Simulation summary

When the Ni<sub>i</sub> defect in α-Al<sub>2</sub>O<sub>3</sub> (R-3c, no. 167) (neutral) is calculated with r2SCAN, the Ni–O distance to the 2 nearest O neighbors is 1.83 Å, the stretching force constant between nickel and each of its 2 nearest oxygen atoms is 16.3 eV/Å², the d(Ni–Al) to the closest Al atom is 2.15 Å, the spring constant for stretching between nickel and the closest aluminum atom is 11.2 eV/Å², the d(Ni–Al) for the 2nd closest Al atom is 2.22 Å and the radial Ni–Al force constant k<sub>r</sub> (2nd closest neighbouring Al atom) is 6.8 eV/Å².